First-principles data

formula  case  functional  remark  result
polar o-ZrO2 with 9.38% of the cations replaced by Cd and 4.69% of the O sites left vacant as compensation  mechanically free, single Zr29Cd3O61 SQS, monodomain, long axis as 1, polarization as 3, sign of P taken from the fluorite reference  DFT-r2SCAN  not checked against measurements; the polar phase is strongly distorted  piezoelectric strain coefficient d33 2.6 pm/V; piezoelectric strain coefficient d31 4.1 pm/V; piezoelectric strain coefficient d32 -4.6 pm/V; piezoelectric strain coefficient d15 6.9 pm/V; piezoelectric strain coefficient d24 13.1 pm/V; clamped-film piezoelectric coefficient d33,f along c 1.93 pm/V
wurtzite Al0.75Sc0.25N alloyed with Ca and Hf at 4.17% and 4.17% of the cation sites, respectively  σ = 0, monodomain, single SQS configuration, Al32Sc12Hf2Ca2N48  DFT-r2SCAN  the same calculation in r2SCAN+rVV10 missed its lab check  piezoelectric strain coefficient d33 16.7 pm/V; piezoelectric strain coefficient d31 -6.3 pm/V; piezoelectric strain coefficient d15 -2.9 pm/V; clamped-film piezoelectric coefficient d33,f along c 9.71 pm/V
wurtzite-structure Al0.67Sc0.33N with 2.08% of its cation sites occupied by B  σ = 0, monodomain, single SQS configuration, Al31Sc16BN48  r2SCAN+rVV10  this method missed its lab check  piezoelectric strain coefficient d33 24.1 pm/V; piezoelectric strain coefficient d31 -8.7 pm/V; piezoelectric strain coefficient d15 -2.4 pm/V; clamped-film piezoelectric coefficient d33,f along c 12.86 pm/V
polar o-ZrO2 with 6.25% of the cations replaced by Y and 1.56% of the O sites left vacant as compensation  mechanically free, single Zr30Y2O63 SQS, monodomain, long axis as 1, polarization as 3, sign of P taken from the fluorite reference  DFT-PBEsol  not checked against measurements  piezoelectric strain coefficient d33 -2.4 pm/V; piezoelectric strain coefficient d31 -1.1 pm/V; piezoelectric strain coefficient d32 -3.3 pm/V; piezoelectric strain coefficient d15 -2.5 pm/V; piezoelectric strain coefficient d24 9.9 pm/V; clamped-film piezoelectric coefficient d33,f along c -3.90 pm/V